[harmonic transition-state theory on r²SCAN+rVV10//rev-vdW-DF2] Ir(CH₂CHCH₂)₃(ads) → Ir(CH₂CHCH₂)₂(CH₂CCH₂)(ads) + H(ads) on Ir(211) at a H precoverage of 5.5 nm⁻², 1.82 nm² cell (remark: the same calculation in rev-vdW-DF2 missed its lab check on clean surfaces' barriers; may be too fast, as any rise to the separated fragments isn't counted): base-10 logarithm of the forward reaction rate constant in s⁻¹ at 200 °C = 3.8, base-10 logarithm of the forward reaction rate constant in s⁻¹ at 300 °C = 5.3, base-10 logarithm of the forward reaction rate constant in s⁻¹ at 400 °C = 6.4
[ωB97M-V/C-PCM//B3LYP-D4] the aqueous cleavage of the Si-Si bond of SiHF-Si on an edge of a ten-atom cage cut from silicon and capped with H, as on a (100) face (a cluster model of silicon) by water (helped by NH3), 3 further explicit waters, etchant at 1 mol/L, associative path (remark: this method missed its lab check): overall free-energy barrier ΔG‡ (25 °C, largest climb from the reactants or any earlier minimum) = 33.5 kJ mol⁻¹, log10 of the reaction rate per bond in 1/s from the Eyring equation at 25 °C with 1 M etchant = 6.9